When the (101) face of orthorhombic La2Pt3GaSi4 in Ibam, No. 72 is calculated with RPBE, the hydrogen adsorption energy calculated with the RPBE functional is -0.24 eV. We ran r²SCAN on the (041) face of orthorhombic Ca3Au2Bi2 in Cmmm, No. 65 and found that its surface energy per unit area is 0.7 J/m2.